Formula	Space group	Case	Functional	Computed widest gap near the Fermi level [eV]	Computed gap between filled and empty levels [eV]
calcium copper oxide (CaCu2O4)	No. 88	Sr replacing Ca (Sr_Ca), 1 in 4	HSEsol	2.139	2.139
ordered Mg0.5Hg0.5Se	No. 1	-	optB88-vdW	0.893	0.893